r²SCAN gives La on Hf's site next to Ta on Hf's site in monoclinic HfO2 (P21/c) (in its lowest form at each charge) (remark: the supercell may bias an open shell's anisotropy; not checked against measurements) a slope of the formation energy with tensile biaxial strain in the (001) plane (charge -1, Fermi level at the valence band top) of -250 meV/% and a slope of the formation energy with tensile strain under uniaxial stress along [100] (charge -1, Fermi level at the valence band top) of -116 meV/%. r²SCAN predicts that Ga(Si)-K(i) in alpha-quartz silicon(IV) oxide (most stable configuration of each charge state) (remark: the supercell may bias an open shell's anisotropy; depends on the cell's size; not checked against measurements) has a slope of the formation energy with tensile biaxial strain in the (001) plane (charge +1, Fermi level at the valence band top) of -208 meV/%, a slope of the formation energy with tensile strain under uniaxial stress along [100] (charge +1, Fermi level at the valence band top, minimum over orientations) of -125 meV/% and a slope of the formation energy with tensile strain under uniaxial stress along [100] (charge +1, Fermi level at the valence band top, maximum over orientations) of -22 meV/%.